Calculated properties

- theta-aluminum oxide, vacancy–vacancy defect pair (Va_Al–Va_O), charge -2, spin 1/2, on the Al site with 4 O at a mean 1.77 Å and the O site with 3 Al at a mean 1.83 Å, about Cs symmetry, nucleus: Al with 6 O at 1.84 to 1.96 Å, part of the defect, 4.75 Å from the atom with the most spin: PBEsol on HSE06 geometries (remark: the isotropic part lacks core polarization) isotropic hyperfine parameter a for ²⁷Al -0.45 MHz, ²⁷Al anisotropic hyperfine constant b (A∥ = a + 2b) 0.27 MHz